compound  space group  case  theory  remark  result
Ti7Sn4  R-3m  -  r²SCAN  -  net magnetization 0.0 Bohr magnetons per atom
CsBaBi  Pnma  -  r2SCAN+rVV10  -  mass density 5.38 g cm⁻³; energy above the lowest-energy combination of other phases -40 meV per atom; cohesive energy (E_coh) 2.78 eV atom⁻¹
Sr4GaSb  Pnma  (010) slab  r2SCAN+rVV10  -  E_surf 0.7 J m⁻²
Cu7Ag3  P4/mmm  -  r²SCAN  -  calculated bandgap energy 0.0 eV
ordered Mg0.2Cd0.8S  P3m1  -  r²SCAN  -  bulk modulus K 60 GPa
ZrGa2  Cmmm  -  r²SCAN  -  bulk modulus K 109 GPa
LuCl3  P6_3/mmc  -  G₀W₀@r2SCAN  -  calculated difference between the direct and fundamental G0W0 band gaps without excitonic effects 0.00 eV
LiRh3  Imm2  -  r²SCAN  -  formation energy from the elements -0.1 eV atom⁻¹
LiNi2Se2  P-3m1  (0001) surface  the study of adsorption in BEEF-vdW (on RPBE's structures)  -  BEEF-vdW ensemble spread of the Cl* binding energy 0.25 eV
Zr5AlSb3  P6_3/mcm  (10-10) slab  the study of adsorption in BEEF-vdW (on RPBE's structures)  -  BEEF-vdW ensemble spread of the H* binding energy 0.08 eV
Cs3Hg4  Immm  (107) slab  r2SCAN+rVV10  -  E_surf 0.2 J m⁻²
HfTaAs  Pnma  -  r2SCAN, with faces that a learned potential relaxed and DFT didn't  -  formation energy of a 5 nm nanoparticle from MLIP-relaxed slabs (no DFT relaxation) -0.483 eV atom⁻¹
BaRu2O6  P-31m  (2-1-12) slab  r²SCAN  -  E_surf 0.8 J m⁻²
Li8BiSb2  Immm  -  r2SCAN+rVV10  -  bulk modulus K 31 GPa
AgBi  Pmma  -  r2SCAN+rVV10  -  mass density 10.81 g cm⁻³; energy above the lowest-energy combination of other phases 102 meV per atom; cohesive energy (E_coh) 2.74 eV atom⁻¹; total DOS at the Fermi energy 0.38 per eV per atom
Er2InSe  Cmcm  -  r2SCAN+rVV10  -  shear modulus 41 GPa; Young's modulus E 104 GPa
ZrSnO4  C2/c  -  r2SCAN+rVV10  -  mass density 6.66 g cm⁻³; cohesive energy (E_coh) 6.29 eV atom⁻¹
CaCrTeO6  P312  -  r2SCAN+rVV10  -  bulk modulus K 117 GPa
Mg2HfO4  C2/m  (100) slab  r²SCAN  -  ionization potential 6.6 eV
ScZr3N4  Pm-3m  (100) slab  r²SCAN  on the ScZrN2 side of (100), O next to Zr, H to N and Zr  activation barrier E_a for H2O(ads) dissociation calculated with the r2SCAN functional 0.11 eV; energy of the H2O dissociation transition state with the r2SCAN functional -0.56 eV
Ag3AsS4  Pmn2_1  Cd interstitial  r2SCAN, against HSE06's band edges  -  defect donor level below the conduction band edge 0.77 eV; depth of the deepest CTL from the closest band edge 0.77 eV
Nb3Te  Pm-3n  -  LDA  -  net magnetization 0.0 Bohr magnetons per atom
Ag12Zn12In11NbSe36  Cm  -  r2SCAN+rVV10  -  bulk modulus K 58 GPa
In31SbO48  R3  -  r2SCANh  -  calculated band gap including spin-orbit coupling 1.05 eV; mass density 7.28 g cm⁻³; energy above the lowest-energy combination of other phases 36 meV per atom